DFT results

formula	symmetry	case	functional	surface formation energy [J/m²]
SnCSi6(11-20) surface	R3m	3.7 Å film	PET-OMat-S (machine-learned potential)	0.81
intermetallic Ti2Ag(001) surface	I4/mmm	17.8 Å film	DFT-LDA	3.04